## Cd₃Pb₂Se₄Te (R3m, no. 160)
HISS+SOC results
volume: 33.6 Å³/atom

## C2As2F12N2Te4 (P21/c), at 8 GPa
r²SCAN+rVV10 results
electron effective mass: 0.67 m_e